First-principles data

TiSi2(001) (C54, bare) vs. HfO2 (amorphous, 6.7 OH/nm²), initial uptake of MoO2Cl2 after the inhibitor butanal (100 Pa; a layer with a one-molecule gap in each cell wherever it stays), P_prec = 10 Pa
functional: transition-state theory on rev-vdW-DF2//r2SCAN+rVV10 (no better than guessing on published processes)
remark: this method missed its lab check on sticking probabilities; first steps on ideal surfaces, not a film's selectivity; one patch of a glass that a learned potential made; the slab has a lower form; this approach missed its lab check on selectivity; uptake on HfO2 is rough
lg of the uptake rate on TiSi2(001) relative to that on HfO2, at 250 °C: 0.0